Computed values

Within r²SCAN, the ($\bar{1}$11) surface plane of triclinic Be8 Cd15 O24 Pd1 (P1, no. 1) is found to have a surface energy of 0.9 J/m².